Calculated properties

formula, symmetry, case, functional, result
ZrIr2Si2, I4/mmm, -, SevenNet-l3i5 (machine-learned potential), bulk modulus 222 GPa
Zr2SnSSe5, Cm, -0.8% biaxial strain in the (001) plane, r2SCAN+D3(BJ), volume 25.4 Å³ per atom